DFT results

We ran BEEF-vdW on rescaled rev-vdW-DF2 geometries on Ta_Ti in TiSi2(111) (C54 phase, Si-terminated, site depth 4.7 Å) (indexed with a < b < c) (remark: the same calculation in rev-vdW-DF2 missed its lab check on pure metals; the clean surface is partly reconstructed) and found that its ΔE_sub (Ta from Ta(s), Ti to Ti(s)) is 0.26 eV.

When Ti-site Li in amorphous TiN (unweighted average over sites) is calculated with r2SCAN (remark: not checked against measurements; a learned potential made the glass), the formation energy of the substitutional atom, bulk Li and Ti references is 1.21 eV.

When Ag in place of one Ru atom 0.7 Å below the Ru(10-10) surface is calculated with BEEF-vdW on rescaled rev-vdW-DF2 geometries (remark: the same calculation in rev-vdW-DF2 missed its lab check on pure metals), the ΔE_sub (Ag from Ag(s), Ru to Ru(s)) is 0.83 eV and the solute segregation energy (zero at the corresponding site 4.6 Å deep, negative where this site is more stable) is -0.98 eV.

When substitutional Zn at a site 1.9 Å below the Pd(100) surface is calculated with rev-vdW-DF2 (remark: this method missed its lab check on pure metals), the ΔE_sub (Zn from Zn(s), Pd to Pd(s)) is -1.53 eV and the solute segregation energy (zero at the corresponding site 3.9 Å deep, negative where this site is more stable) is -0.05 eV.